Formula & Symmetry & Method & Remark & Result \\
\hline
K2ErPuTe4 & P2/m & r2SCAN+rVV10 & - & total magnetic moment without the 4f contribution 0.00 μB per formula unit \\
Pm2MnCl8 & C2/m & r2SCAN+U+rVV10 & - & total magnetic moment without the 4f contribution 5 μB per formula unit; magnetisation excluding the 4f contribution 0.21 T \\
Nd3NiGaS7 & P63 & r2SCAN & - & total magnetic moment without the 4f contribution 0.00 μB per formula unit \\
LiPr2RhO6 & P21/c & r2SCAN & 4f levels left out & total magnetic moment without the 4f contribution 2 μB per formula unit; magnetisation excluding the 4f contribution 0.19 T; percent spin polarization at the Fermi level excluding 4f moments -100 \\
PrSmBr5 & P21/m & r2SCAN+rVV10 & - & total magnetic moment without the 4f contribution 0.00 μB per formula unit \\
Ho7Au2Te2 & C2/m & r2SCAN & - & total magnetic moment without the 4f contribution 1.02 μB per formula unit; magnetisation excluding the 4f contribution 0.040 T; percent spin polarization at the Fermi level excluding 4f moments 8 \\
Nd3ReO7 & Cmcm & r2SCAN & - & total magnetic moment without the 4f contribution 0.00 μB per formula unit \\
Ba5Ho8Mn4O21 & I4/m & r2SCAN+U & - & total magnetic moment without the 4f contribution 0.00 μB per formula unit \\
NdMn2 & Ama2 & r2SCAN & - & total magnetic moment without the 4f contribution 0.07 μB per formula unit; magnetisation excluding the 4f contribution 0.013 T; percent spin polarization at the Fermi level excluding 4f moments -39 \\
TmYCr2O8 & F222 & r2SCAN+U & - & total magnetic moment without the 4f contribution 2 μB per formula unit; magnetisation excluding the 4f contribution 0.15 T \\
Pr2Co3Ge5 & Ibam & r2SCAN & - & total magnetic moment without the 4f contribution 0.90 μB per formula unit; magnetisation excluding the 4f contribution 0.062 T; percent spin polarization at the Fermi level excluding 4f moments -11 \\
TbFe2Si2 & I4/mmm & r2SCAN & - & total magnetic moment without the 4f contribution 5.03 μB per formula unit; magnetisation excluding the 4f contribution 0.75 T; percent spin polarization at the Fermi level excluding 4f moments 14 \\
pyrochlore terbium ruthenate & - & r2SCAN & - & total magnetic moment without the 4f contribution 0.00 μB per formula unit \\
Nd5Cu5O13 & P2/m & r2SCAN & - & total magnetic moment without the 4f contribution 0.00 μB per formula unit \\
hcp holmium & - & r2SCAN & - & total magnetic moment without the 4f contribution 0.59 μB per formula unit; magnetisation excluding the 4f contribution 0.22 T; percent spin polarization at the Fermi level excluding 4f moments -1 \\
Dy6FeTe2 & P-62m & r2SCAN+rVV10 & - & total magnetic moment without the 4f contribution 0.88 μB per formula unit; magnetisation excluding the 4f contribution 0.043 T; percent spin polarization at the Fermi level excluding 4f moments -6 \\
Ho6MnBi2 & P-62m & r2SCAN+rVV10 & - & total magnetic moment without the 4f contribution 1.1 μB per formula unit; magnetisation excluding the 4f contribution 0.051 T; percent spin polarization at the Fermi level excluding 4f moments -5 \\
monoclinic Nd4Ni3O10 & P21/c & r2SCAN+U & 4f levels left out & total magnetic moment without the 4f contribution 4 μB per formula unit; magnetisation excluding the 4f contribution 0.23 T; percent spin polarization at the Fermi level excluding 4f moments 100 \\
TmFe4Si2 & Pnnm & r2SCAN & - & total magnetic moment without the 4f contribution 9.02 μB per formula unit; magnetisation excluding the 4f contribution 1.08 T; percent spin polarization at the Fermi level excluding 4f moments 33 \\
Pr2NiO4 & I4/mmm & r2SCAN+U & - & total magnetic moment without the 4f contribution 0.00 μB per formula unit \\
PrVO3 & P21/c & r2SCAN+U & - & total magnetic moment without the 4f contribution 0.00 μB per formula unit \\
Dy3NiGaSe7 & P63 & r2SCAN & - & total magnetic moment without the 4f contribution 0.00 μB per formula unit \\
Sm3Ir & Pnma & r2SCAN & - & total magnetic moment without the 4f contribution 0.33 μB per formula unit; magnetisation excluding the 4f contribution 0.033 T; percent spin polarization at the Fermi level excluding 4f moments 5 \\
Tb6Mn23 & Fm-3m & r2SCAN & - & total magnetic moment without the 4f contribution 34.90 μB per formula unit; magnetisation excluding the 4f contribution 0.78 T; percent spin polarization at the Fermi level excluding 4f moments 82 \\
TbFe(CN)6·4H2O & Cmcm & r2SCAN+rVV10 & - & total magnetic moment without the 4f contribution 0.00 μB per formula unit \\
Rb3Tb3NpS8 & R-3m & r2SCAN+rVV10 & - & total magnetic moment without the 4f contribution 0.00 μB per formula unit \\
Pr2Fe17C3 & R-3m & r2SCAN & - & total magnetic moment without the 4f contribution 42.17 μB per formula unit; magnetisation excluding the 4f contribution 1.73 T; percent spin polarization at the Fermi level excluding 4f moments 28 \\
Cs2Dy2US6 & C2/m & r2SCAN+rVV10 & - & total magnetic moment without the 4f contribution 0.00 μB per formula unit \\
Rb2Er2PaTe6 & C2/m & r2SCAN+rVV10 & - & total magnetic moment without the 4f contribution 1 μB per formula unit; magnetisation excluding the 4f contribution 0.027 T \\
NdFeGe2 & P-1 & r2SCAN & - & total magnetic moment without the 4f contribution 0.00 μB per formula unit \\
6H-perovskite Ba3HoRu2O9 & - & r2SCAN & - & total magnetic moment without the 4f contribution 0.00 μB per formula unit \\
Rb4Tb3NpS8 & R-3m & r2SCAN+rVV10 & - & total magnetic moment without the 4f contribution 4 μB per formula unit; magnetisation excluding the 4f contribution 0.11 T \\